Computed values

| Formula | Symmetry | System | Functional | ⁶⁹Ga quadrupolar coupling constant C_Q [MHz] | Voronoi spin population of the atom [electrons] |
|---|---|---|---|---|---|
| wurtzite gallium nitride | P63mc, #186 | Pt_Ga, charge 0, spin 3/2, about C3v symmetry, nucleus: Ga with 4 N at 1.94 to 1.96 Å, 5.21 Å from the atom with the most spin | r2SCAN on HSE06 geometries | 3.31 | 0.002 |